DFT results

RPBE on rescaled PBEsol geometries run on RuAl [Pm-3m, cubic], atomic N_ads on the (110) face, unreconstructed vicinal (5 4 -1) surface, steps along [1-11], terrace width 10.9 Å, one N per 10.3 Å of step length, N at a mid-terrace site coordinated to 2 terrace Ru (remark: not checked against measurements) finished: energy relative to the most stable terrace site = 0.03 eV
RPBE on rescaled PBEsol geometries run on Al [Fm-3m], adsorbed atomic Cl on the (111) surface, unreconstructed, with the B step (close-packed, with a triangular microfacet), on the vicinal (332) surface with terraces 13.1 Å wide, one Cl per 8.5 Å of step, with Cl at the step, bonded to 1 Al of the step's edge (remark: not checked against measurements) finished: energy relative to the most stable terrace site = -0.36 eV
RPBE on rescaled PBEsol geometries run on NiAl [Pm-3m], adsorbed atomic C on the (110) surface, unreconstructed, with the step along [1-11], on the vicinal (5 4 -1) surface with terraces 10.5 Å wide, one C per 9.9 Å of step, with C at the step, bonded to 1 Ni of the step's edge, 1 Ni of the terrace, 1 Al of the step's edge and 1 Al of the terrace (remark: not checked against measurements) finished: energy relative to the most stable terrace site = 0.09 eV
r2SCAN+rVV10 on rescaled PBEsol geometries run on Mo [Im-3m, cubic], atomic S_ads on the (110) face, unreconstructed vicinal (5 4 -1) surface, steps along [1-11], 11.5 Å terraces, one S per 8.1 Å of step, S at the step bonded to 1 terrace, 1 step-edge and 2 step-foot Mo (remark: not checked against measurements) finished: energy relative to the most stable terrace site = 0.17 eV